When a Pd-for-In substitution in cubic indium(III) oxide (charge 0, spin 1/2, on the In site with 6 O at a mean 2.18 Å, about Ci symmetry, nucleus: In with 6 O at 2.14 to 2.24 Å, 3.35 Å from the atom with the most spin, mean of 2 alike, the higher in axial coupling's size of 2 such) is calculated with HSE06 (remark: rough, as it's sensitive to the k-mesh; the isotropic part lacks core polarization), the principal ¹¹⁵In hyperfine coupling constant of smallest magnitude is -29.9 MHz, the A(¹¹⁵In) principal value (second largest in magnitude) is -32.8 MHz and the A(¹¹⁵In) principal value (largest in magnitude) is -33.0 MHz.